Simulation summary

compound; symmetry; theory; result
Ta3Nb; Fm-3m; r²SCAN; "states at the Fermi level per eV per atom of its element (Ta 5d) 1.07; states at the Fermi level per eV per atom of its element (Nb 4d) 1.08"
La3ZnO; Cmcm, No. 63; r²SCAN+rVV10; "states at the Fermi level per eV per atom of its element (La 5d) 0.83; states at the Fermi level per eV per atom of its element (La 4f) 0.092; states at the Fermi level per eV per atom of its element (Zn 3d) 0.012; states at the Fermi level per eV per atom of its element (O 2p) 0.038"